Calculated properties

orthorhombic La-Pt-Ni-Pd compound La$_{4}$PtNi$_{2}$Pd (Pmm2) by PET-OMat-S (machine-learned potential) → E$_{form}$ -0.65 eV per atom
rhombohedral magnesium indium manganese sulfide (Mg$_{2}$In$_{3}$MnS$_{8}$) (R$\bar{3}$m), at a pressure of 1 GPa by r2SCAN → relative volume change -1.322 %
tetragonal Fe-Ga-Mg compound Fe$_{6}$GaMg (P4/mmm) by HSE06 (remark: doubtful: it relaxed to a cell whose proportions differ from the given one's by over 8%) → total magnetic moment per atom 2.10 μB/atom
monoclinic Sr$_{2}$Ni$_{2}$As$_{2}$N (C2/m), +2% [001] uniaxial strain, lateral dimensions fixed by PBEsol → electronic DOS in a window of about ±0.2 eV centered on the Fermi energy 0.611 states/eV per atom, elastic strain energy 2.822 meV atom⁻¹, uniaxial normal stress (compression negative) 2.349 GPa
tetragonal La-Pd-Cu-Ga compound La$_{2}$Pd$_{3}$CuGa$_{4}$ (P$\bar{4}$m2), -2.4% uniaxial deformation along [100] by PET-OMAD-S (machine-learned potential) → elastic strain energy 1.065 meV atom⁻¹, uniaxial normal stress (compression negative) -0.789 GPa
trigonal SbBr$_{3}$ (P$\bar{3}$1m) by r2SCAN+rVV10 → calculated density 4.488 g/cc, mean nearest-neighbour (NN) spacing 2.819 angstrom, unit-cell parameter a 6.954 angstrom, lattice constant c 6.388 angstrom, average of the 2 shortest interatomic distances from the Br site 2.819 angstrom [observed: SbBr3 (alpha, P212121): density 4.36 g/cm³ (calculated from X-ray cell)]
monoclinic Ag$_{2}$MgSiSeTe$_{3}$ (Cm) by PBEsol → average electron effective mass 0.10 m0
hexagonal V-Mn-Au compound V$_{2}$Mn$_{3}$Au (P6$_{3}$/mmc) by HSE06 → atomic volume 12.7 Å^3/atom
orthorhombic MgPb$_{3}$Se$_{2}$Te$_{2}$ (Cmmm) by LDA → E$_{form}$ -0.54 eV per atom
tetragonal V-Nb-Fe compound V$_{3}$NbFe$_{2}$ (P4/mmm) by LDA → atomic volume 12.5 Å^3/atom
In2Si2O7 (C2/m) by HSE06 → calculated E$_{g}$^dir 4.810 eV, harmonic mean of the directional hole effective masses 1.704 m0
monoclinic ordered Ba$_{0.5}$Ca$_{0.5}$RhO$_{4}$ (C2) by HSE06 → highest spin moment of any atom 0.609 μB
Mn5Ir (Cmmm) by r2SCAN → incompressibility 106 GPa
CdGa2SiAs4 (I-42m) by r2SCAN → E$_{form}$ -0.32 eV per atom
Ta2Co2AlSb (I-42d) by PBEsol → E$_{form}$ -0.40 eV per atom
Mg6Co4ZnCdSi4 (Cm) by SevenNet-l3i5 (machine-learned potential) (remark: without LO-TO splitting) → highest optical phonon frequency at Γ 330 1/cm
trigonal In$_{2}$Al$_{4}$N$_{3}$As$_{3}$ (P3m1), under +1.5% shear between [0001] and [1$\bar{1}$00] by r2SCAN → mean nearest-neighbour (NN) spacing 2.135 angstrom, min. In–1NN distance 2.176 angstrom, largest In–ligand distance in the first coordination shell 2.207 angstrom
tetragonal GdOCl (P4/nmm) by B3LYP → highest spin moment of any atom 6.842 μB
orthorhombic copper indium tin oxide (CuInSnO$_{4}$) (Imma) by PBEsol → E$_{form}$ -1.30 eV per atom
orthorhombic thallium gallium aluminum antimonide (Tl$_{3}$GaAlSb$_{5}$) (Imm2), ε$_{biax}$ = +1.6% in the (010) plane, all other strains zero by PBEsol → electronic DOS in a window of about ±0.2 eV centered on the Fermi energy 0.086 states/eV per atom, elastic strain energy 4.815 meV atom⁻¹, direction-averaged in-plane stress σ$_{ip}$ (positive for tension) 1.425 GPa
tetragonal barium lanthanum nitride (BaLaN) (P4/nmm) by PBEsol → E$_{form}$ -0.82 eV per atom
triclinic ordered ZrMo$_{1.5}$W$_{0.5}$O$_{8}$ (P1), (001) plane strained biaxially by -1% by HSE06 → calculated E$_{g}$^dir 4.471 eV
trigonal Co-Cu-Al compound Co$_{3}$CuAl$_{2}$ (P3m1) by EAM (force field) (remark: doubtful: it relaxed to a cell whose proportions differ from the given one's by over 8%) → shear modulus (VRH average) 35.02 GPa, Young's modulus E in the Hill approximation 92.91 GPa, C11 147.2 GPa, C12 64.68 GPa, C13 51.97 GPa, C33 172.2 GPa
cubic bismuth thallium fluoride (BiTlF$_{6}$) (Fm$\bar{3}$m), -1.2% uniaxial deformation along [001] by PBEsol → average electron effective mass 0.40 m0